DFT results

When the gas-phase dissociative electron attachment e⁻ + Pt(OH)(hfac) → Pt(hfac)⁻ + OH (hfac: hexafluoroacetylacetonato) is calculated with r2SCAN-D4//ωB97X-D3(BJ) (remark: not checked against measurements; a ground state's spin is unsure), the thermochemical threshold energy at 0 K is 1.44 eV.
When Ga on Hf's site near the interface of amorphous HfO2 on amorphous In3GaZn2O8 (0.1 Å into the amorphous In3GaZn2O8 from interface 1, at a site bonded to 6 O) is calculated with HSE06 (remark: one site in one model; a metastable level; the glass itself may hold the carrier; this method missed its lab check), the transition level above valence band of amorphous In3GaZn2O8 (0/-1) is 0.93 eV, the transition level below conduction band of amorphous In3GaZn2O8 (0/-1) is 1.33 eV, the transition level above valence band of amorphous HfO2 (0/-1) is 1.34 eV and the transition level below conduction band of amorphous HfO2 (0/-1) is 4.21 eV.
We ran r2SCAN on Si2N2O (disilicon dinitride oxide) (Cmc21) (sinoite structure, axes c < b < a, in shear on (100) along [001], other stresses relaxed) and found that its true shear stress (at 34.1% shear strain) is 18.6 GPa and its true shear stress (at 35% shear strain) is 16.3 GPa.
We ran r2SCAN on Ru (ruthenium metal) (Fm-3m) (in shear on (110) along [1-10], other stresses relaxed) (remark: not checked against measurements; in r2SCAN an instability sets in before the peak) and found that its engineering shear strain at the peak stress is 26.4 %.
We ran PBEsol (partly with r2SCAN force constants) + T-matrix on a Rh-for-Si substitution in beta-silicon carbide (charge +1) (remark: not checked against measurements; the defect's scattering is probably a little low; a charged defect's resonance can depend on the cell's size; from a small supercell, whose images affect the defect strongly) and found that its lowest resonant phonon-scattering frequency (sharp or broad, from the scattering phase shifts) is 4.4 THz.
We ran DD-PBE0 on HSE06 geometries on a Sb-for-Y substitution in bixbyite yttrium(III) oxide (charge +1, spin 1/2, on the Y site with 6 O at a mean 2.28 Å, about C3 symmetry, nucleus: Y with 6 O at 2.24 to 2.32 Å, 4.02 Å from the atom with the most spin, mean of 3 alike) (remark: this charge is never the stable one; the isotropic part lacks core polarization) and found that its isotropic ⁸⁹Y hyperfine coupling a is -3.26 MHz and its axial ⁸⁹Y hyperfine coupling b (A∥ = a + 2b) is -0.36 MHz.
We ran PBE0-D3(BJ) on r2SCAN+rVV10 geometries on the reaction Se-Se + HCl → Se-Cl + H-Se of one molecule with one Se-Se bond in amorphous As2Se3 network (at one 2.35 Å bond picked as typical, with the attacked Se bonded to 1 Se and 1 As, and the leaving Se to 1 Se and 1 As at an angle of 103° to the bond) (remark: the same calculation in r2SCAN+rVV10 missed its lab check on reaction energies; a learned potential made the glass) and found that its reaction energy (from the free gas and the empty glass, negative if favourable) is 0.89 eV.
When the reaction ZrCl4 → ZrCl3* + Cl* (dissociative adsorption) on bare wurtzite ZnO(10-10) (1.34 nm² cell) is calculated with r2SCAN+rVV10, the change in the cell's outward dipole (with the products adsorbed, from the surface before the step) is -0.20 e Å.